Calculated properties

compound & symmetry & system & functional & remark & result \\
\hline
bilayer with MgI$_{2}$ on top of WSe$_{2}$ & - & - & HSE06 with r2SCAN's spin-orbit shift & - & theoretical E$_{g}$(bottom layer) 1.72 eV; theoretical E$_{g}$(top layer) 4.25 eV \\
cubic CdSe (110)/monoclinic Al$_{2}$O$_{3}$ (100) stack & - & - & r2SCAN+rVV10 & - & work of separation per unit area 0.229 J m-2; shortest nearest-neighbor distance across the interface 3.05 Å; dipole-induced potential shift at the interface 0.000136 eV \\
hexagonal C (0001)/hexagonal SrAs (10-10) stack & - & - & r2SCAN+rVV10 & - & shortest nearest-neighbor distance across the interface 2.91 Å; dipole-induced potential shift at the interface 1.46 eV \\
Al$_{0.375}$Ga$_{0.625}$As$_{0.8125}$P$_{0.1875}$/Hg$_{0.125}$Zn$_{0.125}$Mg$_{0.75}$S$_{0.6875}$Se$_{0.3125}$ interface on a (110) GaAs substrate & - & - & HSE06 + spin-orbit coupling & - & valence band offset of the first layer with respect to the second layer 1.65 eV; theoretical E$_{g}$(first layer) 1.93 eV; theoretical E$_{g}$(second layer) 2.99 eV \\
orthorhombic BaAg$_{2}$ (011)/fcc Cu (110) stack, fit 4 & - & - & r2SCAN+rVV10 & - & work of separation per unit area 1.92 J m-2; shortest nearest-neighbor distance across the interface 2.49 Å; contact potential difference (CPD) -2.22 eV \\
Zn$_{2}$Sn$_{2}$Sb$_{3}$N & C2 & (001) slab & r²SCAN & - & ionization potential 4.56 eV \\
monoclinic ScNbO$_{4}$ (010)/tetragonal CuInSe$_{2}$ (101) heterojunction & - & - & r2SCAN+rVV10 with HSE06 band edges & - & valence band offset of the film with respect to the substrate -2.64 eV; conduction band offset of the film with respect to the substrate 1.75 eV \\
Fm-3m Au(100) on I-4 InPS4(100) & - & - & r2SCAN+rVV10 & - & shortest nearest-neighbor distance across the interface 2.39 Å; dipole-induced potential shift at the interface -0.640 eV \\
tetragonal Zr$_{9}$S$_{2}$ (110)/orthorhombic Ca$_{3}$GeO (100) stack & - & - & r2SCAN+rVV10 & - & shortest nearest-neighbor distance across the interface 2.21 Å; dipole-induced potential shift at the interface 1.58 eV \\
Li/Si (111) & - & - & r²SCAN & - & interfacial energy per unit area (γ$_{int}$) -0.518 J m-2 \\
Sn$_{0.0625}$Ge$_{0.9375}$/AlAs interface on a (110) Ge substrate & - & - & HSE06 + spin-orbit coupling & - & valence band offset of the first layer with respect to the second layer 1.40 eV; theoretical E$_{g}$(first layer) 0.482 eV; theoretical E$_{g}$(second layer) 1.97 eV \\
LiSr$_{2}$ReN$_{4}$ & P2$_{1}$/m & - & DD-r2SCANH with spin-orbit coupling & - & theoretical E$_{g}$ 3.49 eV \\
cubic BaF$_{2}$ (111)/cubic SnTe (111) stack & - & - & r2SCAN+rVV10 & - & work of separation per unit area 0.290 J m-2; shortest nearest-neighbor distance across the interface 2.84 Å; dipole-induced potential shift at the interface -0.591 eV \\
Pm-3m ZrRu(110) on F-43m LuNiSb(110) & - & - & r2SCAN+rVV10 & - & shortest nearest-neighbor distance across the interface 2.60 Å; dipole-induced potential shift at the interface 0.660 eV \\
Ge/Al0.4375Ga0.5625As on GaAs(110) & - & - & HSE06 + spin-orbit coupling & this method failed a lab check: barrier for electrons & conduction band offset of the second layer with respect to the first layer 0.334 eV \\
cubic YN (100)/tetragonal Ca$_{2}$ZnN$_{2}$ (001) stack, fit 2 & - & - & r2SCAN+rVV10 & - & work of separation per unit area 1.67 J m-2; shortest nearest-neighbor distance across the interface 2.31 Å; dipole-induced potential shift at the interface 1.95 eV \\